First-principles data

Ti2PbCBi2 in P63/mmc was studied in r2SCAN, where its E_form equals -0.41 eV atom⁻¹.